Calculations on Ta2Nb3HfC6 in P3m1, No. 156 with DFT (r2SCAN) yield a density of 10.83 g/cm³, a mean distance to the nearest neighbour of 2.242 Å, a lattice constant a of 3.182 Å, a lattice constant c of 15.59 Å and a mean distance from the Hf site to its 6 nearest neighbours of 2.290 Å.